Simulation summary

Al5N4As in I-4
functional: DFT (r2SCAN)
static relative permittivity: 10.0

antifluorite beryllium carbide
functional: DFT-PBEsol
static relative permittivity: 14.4

strontium nitride chloride (Sr2NCl) in R-3m, +2% equibiaxial strain in (0001)
functional: DFT-PBEsol
static relative permittivity: 16.3

Al3NO3 in R-3m, +2% [0001] uniaxial strain
functional: DFT-PBEsol
static relative permittivity: 10.8

2H-tungsten diselenide in P63/mmc, under +4.5% shear between [1-100] and [0001]
functional: PBE+D3(BJ)
static relative permittivity: 13.3
expt.: unstrained WSe2 (P63/mmc): static permittivity = 9 (along c)

HfSSe in P3m1
functional: PBE+D3(BJ)
static relative permittivity: 35.4
expt.: HfSSe (CdI2 type, P-3m1): static permittivity = 37 (in the basal plane, 298 K, infrared reflectance)

TiSiS4 in P-4m2
functional: PBE+D3(BJ)
remark: doubtful
static relative permittivity: 10.1

WMoS4 in Pm, -1% equibiaxial strain in (001)
functional: PBE+D3(BJ)
static relative permittivity: 12.4

SnSiO4 in Cmmm, +0.5% equibiaxial strain in (010)
functional: DFT-PBEsol
static relative permittivity: 13.1

La2O3 in P6/mmm, started as P-62m
functional: DFT-PBE
remark: doubtful
static relative permittivity: 23.1
expt.: La2O3 (hexagonal, P-3m1): static permittivity = 30

Zr2N2S in P63/mmc, -1.5% [1-100] uniaxial strain
functional: DFT (r2SCAN)
static relative permittivity: 21.7

zinc-blende gallium(III) nitride in F-43m, +0.75% equibiaxial strain in (001)
functional: DFT-PBE
static relative permittivity: 11.1
expt.: unstrained GaN (zincblende, F-43m): static permittivity = 9.4 (300 K)

TiSiC2 in P3m1, at 9 GPa
functional: DFT-PBE
static relative permittivity: 19.2

zinc aluminate spinel
functional: DFT-PBE
static relative permittivity: 9.3
expt.: static permittivity = 8.5 (spinel, ceramic, microwave frequency)

YSc2InN4 in I-4m2, +0.75% equibiaxial strain in (001)
functional: DFT (r2SCAN)
remark: doubtful
static relative permittivity: 80.7

Ge2N2O in Cmc21
functional: DFT-PBE
static relative permittivity: 7.8